Computed values

When HfTiMo₂C₄ (C2/m, No. 12) is calculated with DFT (PBE), the Debye temperature from elastic constants is 682.6 K.